Simulation summary

crystal & space group & system & theory & result \\
\hline
(11$\bar{2}$0) CuYSi surface & P$\bar{6}$m2 & 16.3 Å film & PBEsol & surface energy 1.81 J/m2 \\
β-MoGe2 & I4/mmm & Cd substituting for Ge, 10% Cd & r2SCAN & lattice constant a 3.328 Å; lattice constant c 8.372 Å; mean distance from the doped site to its 10 nearest neighbours 2.797 Å; change in volume per atom 2.747 % \\
La2In & Pnma & (010) surface, 8.3 Å film & r2SCAN & surface energy 0.81 J/m2 \\
CuRhTi$_6$ & Fmmm & Ni replacing Cu (NiCu), 1 in 4 & r2SCAN & lattice constant a 6.067 Å; lattice constant b 6.066 Å; lattice constant c 13.60 Å; mean distance from the doped site to its 8 nearest neighbours 2.641 Å; change in volume per atom -0.364 % \\